Calculated properties

TbNi2P2 [I4/mmm], (103) surface, no spin
functional: r2SCAN
surface energy σ: 1.1 J/m²

CsLuSe3Zn [Cmcm], (130) surface
functional: r²SCAN+rVV10
surface energy σ: 0.4 J/m²

defect chalcopyrite Ga2HgS4, (102) surface
functional: r²SCAN+rVV10
surface energy σ: 0.7 J/m²

Ag2MgSiTe4 [I-4], (001) surface
functional: r²SCAN+rVV10
remark: may be polar
surface energy σ: 0.5 J/m²